Ga-Zn-O in the amorphous phase (Ga:Zn at. ratio 1:2), O atom (bonded to 1 Ga and 3 Zn; 3.27 Å from the defect) at interstitial H (charge -1; as a hydroxyl; nearest metals Zn at 2.4 Å, Ga at 2.6 Å, Zn at 2.6 Å, Ga at 2.6 Å and Zn at 3.0 Å) / LAK on r²SCAN geometries (remark: such values missed their lab check; a learned potential made the glass; metals trap two of the electrons, and in HSE06 such forms are almost never as stable as charge +1) / quadrupole coupling C_Q of ¹⁷O: 1.91 MHz
gallium nitride (GaN) (space group P6$_{3}$mc), N knock-on, wurtzite, PKA bonded to 4 Ga, 192-atom supercell at 0 K, launched away from a bonded neighbor about 3° off that bond axis, 68° from the direction to a bonded neighbor, 107° from the c axis, impact parameter 1.4 Å with the N atom 4.3 Å ahead, single trajectory at a PKA energy of 17.2 eV / r²SCAN molecular dynamics / number of vacant Ga sites left: 0.00 / number of vacant N sites left: 1 / number of atoms left out of place (interstitial, shifted or on another element's site): 2 / number of atoms that took a like atom's site: 0.00 / final distance of the struck atom from its site: 4.4 Å
amorphous multicomponent oxide with In, Ga and Zn cations in a mole ratio of 1:1:4, Zn atom (bonded to 4 O at 1.93 to 2.05 Å), defect-free quenched configuration #5 / r²SCAN (remark: such values missed their lab check; a learned potential made the glass) / quadrupole coupling C_Q of ⁶⁷Zn: 25.5 MHz / field-gradient asymmetry η: 0.31
gaseous SiMe3, name: trimethylsilyl radical / binary-encounter-Bethe (BEB) theory on G0W0 levels//ωB97X-D3(BJ) (remark: not checked against measurements) / electron energy at the peak of the ionization cross section: 66 eV
amorphous multicomponent oxide with In, Ga and Zn cations in a mole ratio of 2:1:1, O atom (bonded to 2 In and 2 Zn; 3.10 Å from the defect) at an O vacancy holding one H (charge +1; as H on metal; the missing O was bonded to 1 In and 2 Ga; nearest metals Ga at 1.7 Å, Ga at 2.2 Å, In at 2.3 Å, In at 3.0 Å and Zn at 3.4 Å) / HSE06 on r²SCAN geometries (remark: such values missed their lab check; a learned potential made the glass) / quadrupole coupling C_Q of ¹⁷O: 3.46 MHz
Ge substituting for Ti in amorphous Ti$_{47}$N$_{33}$O$_{20}$, arithmetic mean over sites / r²SCAN (remark: not checked against measurements; a learned potential made the glass) / substitution energy (against bulk Ge and bulk Ti): 4.75 eV
[In(C$_{6}$H$_{5}$N$_{3}$)$_{2}$(H$_{2}$O)$_{4}$]³⁺ complex in water, octahedral, singlet, ligand bound by 2 ring N, protonated at ring N ×2; ligand, in any protonation state: benzotriazole / ωB97M-V/SMD//B3LYP-D4 with no outer waters / HOMO energy: -9.513 eV / LUMO energy (may be a diffuse state): -0.085 eV / continuum solvation energy: -1567.9 kJ/mol / dipole moment (about the center of mass): 11.82 D
hafnon (hafnium silicate), hydrogen in an interstitial position paired with aluminum replacing silicon, charge state -1, total spin 1/2, approximate point group C1 / DD-PBE0 on HSE06 geometries (remark: this charge is never the stable one) / net spin on all the Al atoms: 0.00 electrons / net spin on all the H atoms: 0.61 electrons / net spin on all the Hf atoms: 0.01 electrons / net spin on all the O atoms: 0.37 electrons / net spin on all the Si atoms: 0.00 electrons
first transition state in the aqueous cleavage of the Ti-N bond of TiF3-NHTi(OH)3 (a cluster model of the oxidised surface of a nitride of Ti) by H2O2 (keeping its O-O bond), 3 further explicit waters, etchant at 1 mol/L, a path on which the metal first binds the new group; at this point: Ti-O forms / ωB97M-V/SMD//B3LYP-D4 / Ti-N Wiberg bond order (bond to the leaving group): 0.44 / intrinsic atomic orbital charge on the central Ti: 1.63 e / intrinsic atomic orbital charge on the leaving N: -0.94 e / Ti-O Wiberg bond order (forming bond): 0.04
Sc(acac)3 adsorbed on Al/Sc-terminated Al3Sc(111) precovered with 10.3 Sc per nm², 2.03 nm² cell, acac: acetylacetonate / rev-vdW-DF2 (remark: the surface itself rearranges; it may split as it lands) / net Bader charge on the adsorbate: -8.14 e / work function change on adsorption: -0.43 eV / highest harmonic wavenumber of the adsorbate: 3011 cm-1
titanium disilicide (TiSi$_{2}$) (space group Fddd), I bound to the Si vacancy, I coordinated by 5 Ti and 9 Si / r²SCAN / shortest I-Ti distance: 2.61 Å / shortest I-Si distance: 2.80 Å / distance of I from the nearest ideal Si site (a vacated one): 0.05 Å
α-tin monoxide, hydrogen in an interstitial position paired with nitrogen replacing oxygen, charge 0, C1 but nearly Cs symmetry, local vibrational mode: the 2nd highest of 4, a bend or wag of H across its bond to N / HSE06 at r²SCAN's lattice / harmonic wavenumber: 1046 cm-1
the gas-phase protolysis PtH(CH3)(cod) + H2 → PtH2(cod) + CH4, cod: 1,5-cyclooctadiene / PBE0-D3(BJ)//ωB97X-D3(BJ) (remark: the same calculation in ωB97M-V missed its lab check on activation energies) / transition-state enthalpy at 298 K (relative to the separated reactants, singlet path, step 1 of 2): 72.7 kJ/mol
amorphous multicomponent oxide with In, Ga and Zn cations in a mole ratio of 1:3:6, H that isn't a hydroxyl's at an O vacancy holding one H (charge 0; with one electron trapped on metals) / HSE06 on r²SCAN geometries (remark: not checked against measurements; a learned potential made the glass; such forms are almost never the stable ones; some sites may ionize in a larger cell) / isotropic ¹H hyperfine coupling (mean over 28 sites): 53 MHz / isotropic ¹H hyperfine coupling (lowest of 28 sites): 2.0 MHz / isotropic ¹H hyperfine coupling (highest of 28 sites): 217 MHz / scatter (1σ) of the isotropic ¹H hyperfine coupling (over 28 sites): 62 MHz / isotropic ¹H hyperfine coupling (mean over the 9 sites where it's bonded to 1 Ga and 1 Zn): 44 MHz
Ga-Zn-O in the amorphous phase (Ga:Zn at. ratio 1:5), O atom (bonded to 4 Zn; 2.57 Å from the defect) at an O vacancy holding two H (charge +2; as one H on metal and a hydroxyl; the missing O was bonded to 1 Ga and 3 Zn; nearest metals Ga at 1.7 Å, Zn at 2.1 Å, Zn at 2.1 Å, Zn at 2.3 Å and Zn at 3.4 Å) / r²SCAN (remark: such values missed their lab check; a learned potential made the glass) / quadrupole coupling C_Q of ¹⁷O: 2.71 MHz / field-gradient asymmetry η: 0.59
amorphous multicomponent oxide with In, Ga and Zn cations in a mole ratio of 3:2:1, O atom (bonded to 3 In and 1 Ga; 3.45 Å from the defect) at an O vacancy (charge +2; the missing O was bonded to 1 In, 2 Ga and 1 Zn; nearest metals Zn at 2.4 Å, Ga at 2.5 Å, In at 2.8 Å, Ga at 2.9 Å and Ga at 3.5 Å) / LAK on r²SCAN geometries (remark: such values missed their lab check; a learned potential made the glass) / quadrupole coupling C_Q of ¹⁷O: -3.60 MHz
silicon carbide (SiC) (space group P6$_{3}$mc), C knock-on, 4H polytype, PKA on one of the inequivalent sites, coordinated by 4 Si, 192-atom supercell at 0 K, recoil direction about 3° from [000$\bar{1}$] and 3° from the direction to a bonded neighbor, impact parameter 0.1 Å with the Si atom 1.9 Å ahead / r²SCAN molecular dynamics / farthest excursion of the struck atom (after a recoil of 11.9 eV): 1.08 Å / farthest excursion of the struck atom (after a recoil of 14.3 eV): 1.19 Å / farthest excursion of the struck atom (after a recoil of 17.2 eV): 1.29 Å / farthest excursion of the struck atom (after a recoil of 20.6 eV): 1.37 Å / farthest excursion of the struck atom (after a recoil of 24.8 eV): 1.45 Å / farthest excursion of the struck atom (after a recoil of 29.7 eV): 1.52 Å
IGZO (InGaZnO$_{4}$) (space group P2/m), missing zinc atom paired with tin replacing gallium, cation-ordered structure, total magnetic moment 1 μB for q = 0 and 0 μB for q = -1 / DD-r²SCAN (remark: one charge is never the lowest (negative U); from an extrapolated curve; such barriers missed their lab check, and real ones can be far lower) / classical capture barrier from the configuration-coordinate curves (hole capture at charge -1): 0.08 eV
a single Co adatom on Ti(0001) under 3% of biaxial compression / transition-state theory on r²SCAN+rVV10 with PBEsol's prefactor (remark: not checked against measurements; probably depends on the cell's size; functionals disagree on its spin; the clean slab's structure differs between functionals; only a scale, as the barrier is under 3 kT) / rate per path of hopping in the easiest direction (250 °C): 3e+11 s⁻¹ / rate per path of hopping in the easiest direction (400 °C): 4.9e+11 s⁻¹
GaSb (F-43m) with Si on 3.12% of the Sb sites (5.5×10²⁰ cm⁻³), periodic array of neutral dopants, at the undoped r2SCAN+rVV10 lattice / r²SCAN / mean linear lattice strain if the cell were freed: -0.300 % / linear lattice strain per dopant density: -5.46 Å³
Ga on Si's site near the interface of Si3N4 on the polar faces of Al0.25Ga0.75N, 1.9 Å into the amorphous Si3N4 from interface 1, the metal face, (0001), of Al0.25Ga0.75N against Si3N4, at a site bonded to 4 N / HSE (remark: one site in one model; shallow levels aren't counted; includes a wider rearrangement of the stack; the defect moves or rebonds away from this site) / stable charge with the Fermi level at the VBM of Al0.25Ga0.75N: 1 e / stable charge with the Fermi level at the CBM of Al0.25Ga0.75N: -1 e
zinc-blende ZnS (space group F-43m), Cd migration by the vacancy mechanism, path: the lowest for long-range travel, on Zn's site, paired with a vacancy of Zn, charge -2 / r²SCAN (remark: not checked against measurements) / migration barrier: 1.38 eV
monoclinic zirconia, tantalum replacing zirconium paired with chlorine replacing oxygen, charge -1, spin 1/2, on the O site with 3 Zr at a mean 2.09 Å, about C1 symmetry, nucleus: O with 3 Zr at 2.04 to 2.15 Å, 3.44 Å from the atom with the most spin / DD-PBE0 on HSE06 geometries (remark: this charge is never the stable one) / isotropic ¹⁷O hyperfine coupling a: -4.66 MHz / axial ¹⁷O hyperfine coupling b (A∥ = a + 2b): -1.92 MHz / net spin on the atom (in its Voronoi cell): 0.023 electrons
reaction Ru(Me-amd)2(CO)2(g) + 1/3 O3(g) → Ru(s) + 2 CH3NC(CH3)NCH2(g) + 2 CO(g) + H2O(g), Me-amd: N,N'-dimethylacetamidinate / rev-vdW-DF2 (remark: this method missed its lab check, putting depositions too far uphill) / electronic reaction energy: 1.77 eV / reaction free energy with each gas at 1 bar (200 °C): -1.17 eV / reaction free energy with each gas at 1 bar (300 °C): -1.73 eV / reaction free energy with each gas at 1 bar (400 °C): -2.28 eV